Crystal, Space group, Case, Functional, Magnetic moment per atom [μB per atom]
Co2 Fe2 Mn1 Pd1, P4mm, -, PBEsol, 2.10
Fe1 Ga1 Hf1 Pd1, I4̄m2, under +3.6% shear between [001] and [110], rev-vdW-DF2, 0.00